Computed values

ordered InTe0.5S0.5 (space group R3m, No. 160), 2D sheet, 2-layer stack
functional: HSE06+D3
mean distance to the closest neighbouring atom: 2.684 Å
separation of the outermost nuclei along the surface normal: 13.94 Å
mean interlayer d-spacing: 8.658 Å

K2LaReN4 (space group I-4), (100) surface, 12.1 Å film
functional: r²SCAN
mean distance to the closest neighbouring atom: 2.120 Å
slab thickness d between the centres of the outermost atoms: 11.05 Å
shortest interatomic contact: 1.802 Å

Mg3Y3Zn2Al, (10-10) film, about 13 Å thick (on the ordered crystal's own axes), with La for the outermost Y
functional: PBEsol
mean distance to the closest neighbouring atom: 2.870 Å
separation of the outermost nuclei along the surface normal: 12.13 Å
nearest-neighbor distance between a substituted site and the rest of the film: 3.060 Å

titanium platinum selenide (TiPtSe4) (space group C2/m, No. 12), 2D sheet, 2-layer stack
functional: HSE06+D3
mean distance to the closest neighbouring atom: 2.465 Å
separation of the outermost nuclei along the surface normal: 9.485 Å
mean interlayer d-spacing: 6.143 Å

Ti2NbPd (space group P4/mmm), (110) surface, 11.2 Å film
functional: r²SCAN
mean distance to the closest neighbouring atom: 2.703 Å
slab thickness d between the centres of the outermost atoms: 8.950 Å
shortest interatomic contact: 2.640 Å

Rb4BeP2 (space group R-3m), (11-20) surface, 14.4 Å film
functional: HSE06
mean distance to the closest neighbouring atom: 2.763 Å
slab thickness d between the centres of the outermost atoms: 11.96 Å
shortest interatomic contact: 1.990 Å

VMn2Zn (space group P4/mmm), (110) surface, 8.2 Å film
functional: PBEsol
remark: doubtful
mean distance to the closest neighbouring atom: 2.441 Å
slab thickness d between the centres of the outermost atoms: 6.580 Å
shortest interatomic contact: 2.401 Å

radium magnesium sulfide (RaMg2S3) (space group Immm, No. 71), (010) face, 7.8 Å thick film
functional: HSE06
mean distance to the closest neighbouring atom: 2.597 Å
slab thickness d between the centres of the outermost atoms: 5.470 Å
shortest interatomic contact: 2.411 Å

CaZn intermetallic (space group Pm-3m, No. 221), (110) face, 10.2 Å thick film
functional: r²SCAN
mean distance to the closest neighbouring atom: 3.024 Å
slab thickness d between the centres of the outermost atoms: 7.980 Å
shortest interatomic contact: 3.007 Å

MoFe2Pt3 intermetallic (space group P4/mmm, No. 123), (110) face, 3.8 Å thick film
functional: PBEsol
mean distance to the closest neighbouring atom: 2.540 Å
slab thickness d between the centres of the outermost atoms: 1.885 Å
shortest interatomic contact: 2.487 Å

MgSnGe2O6(001) (space group C2/c, No. 15), 10.7 Å thick film
functional: HSE06
mean distance to the closest neighbouring atom: 1.789 Å
slab thickness d between the centres of the outermost atoms: 9.812 Å
shortest interatomic contact: 1.704 Å

Y4Pd2Ag intermetallic (space group R-3m, No. 166), (10-11) face, 8.4 Å thick film
functional: r²SCAN
mean distance to the closest neighbouring atom: 2.809 Å
slab thickness d between the centres of the outermost atoms: 6.906 Å
shortest interatomic contact: 2.664 Å

tantalum sulfide (TaS5) (space group P2_1/m, No. 11), 2D sheet, 1 ML
functional: r2SCAN+D3(BJ)
mean distance to the closest neighbouring atom: 2.161 Å
separation of the outermost nuclei along the surface normal: 4.162 Å
cell length a: 3.459 Å
cell length b: 11.88 Å

Ba2Pt3 intermetallic (space group Cmce, No. 64), (110) face, 9.7 Å thick film
functional: r²SCAN
mean distance to the closest neighbouring atom: 2.816 Å
slab thickness d between the centres of the outermost atoms: 8.932 Å
shortest interatomic contact: 2.618 Å

TaPtCuZn intermetallic (space group F-43m, No. 216), (110) face, 8.7 Å thick film
functional: r²SCAN
mean distance to the closest neighbouring atom: 2.578 Å
slab thickness d between the centres of the outermost atoms: 7.434 Å
shortest interatomic contact: 2.506 Å

Au3Sn2Sb (space group C2/c), (010) surface, 8.5 Å film
functional: r²SCAN
mean distance to the closest neighbouring atom: 2.687 Å
slab thickness d between the centres of the outermost atoms: 6.556 Å
shortest interatomic contact: 2.624 Å

barium metavanadate(010) (space group P2_1/c, No. 14), 7.9 Å thick film
functional: r²SCAN
mean distance to the closest neighbouring atom: 1.806 Å
slab thickness d between the centres of the outermost atoms: 7.480 Å
shortest interatomic contact: 1.630 Å

CoGa2Al6 intermetallic (space group Immm, No. 71), (001) face, 18.7 Å thick film
functional: r²SCAN
mean distance to the closest neighbouring atom: 2.430 Å
slab thickness d between the centres of the outermost atoms: 16.98 Å
shortest interatomic contact: 2.344 Å

Sc3BC3, film, in (110) orientation,, thickness ≈ 12 Å, indices referred to the ordered cell, Mg substituted for the outermost Sc
functional: PBEsol
mean distance to the closest neighbouring atom: 1.867 Å
separation of the outermost nuclei along the surface normal: 9.631 Å
nearest-neighbor distance between a substituted site and the rest of the film: 2.110 Å

dicopper oxide(110) (space group Cmcm, No. 63), 13.1 Å thick film
functional: HSE06
mean distance to the closest neighbouring atom: 1.843 Å
slab thickness d between the centres of the outermost atoms: 11.06 Å
shortest interatomic contact: 1.800 Å

Ca3Ni2Ga4 intermetallic (space group C2/m, No. 12), (010) face, 8.6 Å thick film
functional: r²SCAN
mean distance to the closest neighbouring atom: 2.536 Å
slab thickness d between the centres of the outermost atoms: 6.761 Å
shortest interatomic contact: 2.305 Å

LiO2Cl (space group P4_2/ncm, No. 138), 2D sheet, 1 ML
functional: HSE06+D3
mean distance to the closest neighbouring atom: 1.651 Å
separation of the outermost nuclei along the surface normal: 3.865 Å
cell length a: 4.559 Å

manganese rhodium telluride (MnRhTe), film, in (110) orientation,, thickness ≈ 11 Å, indices referred to the ordered cell, Ni substituted for the outermost Mn
functional: PBEsol
mean distance to the closest neighbouring atom: 2.524 Å
separation of the outermost nuclei along the surface normal: 8.716 Å

mercury thallium chloride (HgTlCl) (space group P4/nmm, No. 129), (100) face, 8.7 Å thick film
functional: r²SCAN
remark: doubtful
mean distance to the closest neighbouring atom: 3.047 Å
slab thickness d between the centres of the outermost atoms: 7.261 Å

VWRu (space group P4/nmm), (100) surface, 4.5 Å film
functional: r²SCAN
remark: doubtful
mean distance to the closest neighbouring atom: 2.447 Å
slab thickness d between the centres of the outermost atoms: 3.563 Å
shortest interatomic contact: 2.378 Å

hafnium germanate(100) (space group P-42_1m, No. 113), 4.6 Å thick film
functional: HSE06
mean distance to the closest neighbouring atom: 1.841 Å
slab thickness d between the centres of the outermost atoms: 4.269 Å
shortest interatomic contact: 1.783 Å

MnFe2Co3 (space group Cmmm), (010) surface, 4.0 Å film
functional: PBEsol
mean distance to the closest neighbouring atom: 2.351 Å
slab thickness d between the centres of the outermost atoms: 2.196 Å
shortest interatomic contact: 2.282 Å

titanium manganese silicide (Ti2Mn3Si) (space group P6_3/mmc, No. 194), (10-10) face, 4.1 Å thick film
functional: PBEsol
mean distance to the closest neighbouring atom: 2.347 Å
slab thickness d between the centres of the outermost atoms: 3.250 Å
shortest interatomic contact: 2.047 Å

MgSc2Co (space group P4/mmm), (110) surface, 4.4 Å film
functional: PBEsol
mean distance to the closest neighbouring atom: 2.555 Å
slab thickness d between the centres of the outermost atoms: 2.251 Å
shortest interatomic contact: 2.420 Å

caesium bromide, film, in (10-10) orientation,, ca. 13 Å thick, outermost cesium exchanged for potassium
functional: PBEsol
mean distance to the closest neighbouring atom: 3.398 Å
separation of the outermost nuclei along the surface normal: 9.719 Å
nearest-neighbor distance between a substituted site and the rest of the film: 3.252 Å

hafnium titanium vanadium nitride (HfTiV2N4) (space group R3m, No. 160), (11-20) face, 6.0 Å thick film
functional: r²SCAN
mean distance to the closest neighbouring atom: 1.967 Å
slab thickness d between the centres of the outermost atoms: 4.766 Å
shortest interatomic contact: 1.882 Å

Ge2PtSe2Te2 (space group C2/m), sheet, 1 layer
functional: HSE06+D3
mean distance to the closest neighbouring atom: 2.508 Å
separation of the outermost nuclei along the surface normal: 6.250 Å
cell length a: 3.789 Å
cell length b: 11.28 Å